First-principles data

Formula	Symmetry	Case	Method	Remark	Result
TaNi6Cu5	P2/m	(001) slab, 18.4 Å film	DFT (r2SCAN)	-	mean distance to the nearest neighbour 2.459 Å; distance between the film's outermost nuclei 16.50 Å; shortest distance between two atoms 2.431 Å
Nb2MnFe2Al	Cmcm	-	DFT-PBEsol	-	energy of mixing from Nb2Mn3Al and Nb2Fe3Al in the P63/mmc structure -3.883 meV/atom; Poisson's ratio (Hill average) 0.284; longitudinal speed of sound in a polycrystal 6.702 km/s; transverse speed of sound in a polycrystal 3.680 km/s; elastic Debye temperature 515.4 K
Sc3CuO	Cmcm	(110) slab, 6.3 Å film	hybrid DFT (HSE06)	-	work function 2.96 eV
Pt4NiAu	P4/mmm	-	EAM (force field)	-	elastic constant C44 53.76 GPa; Poisson's ratio (Hill average) 0.398; longitudinal speed of sound in a polycrystal 3.779 km/s; transverse speed of sound in a polycrystal 1.554 km/s; elastic Debye temperature 214.0 K
CuSn4	P4/nbm	-	DFT-PBEsol	-	lowest optical phonon at the zone centre (negative if imaginary) 43.93 cm⁻¹
Pt8Te	I4/mmm	(001) slab, 4.0 Å film	mBEEF	-	work function 5.53 eV
beta-plumbic oxide	-	Ta_Pb defect, 1 in 8	rSCAN	doubtful: it includes the strain energy of another functional's geometry	substitution energy -7.43 eV
Rh3Cu7	C2/m	(110) surface, 3.5 Å film	DFT (r2SCAN)	-	density of states within about 0.2 eV of the Fermi level 1.180 states/eV per atom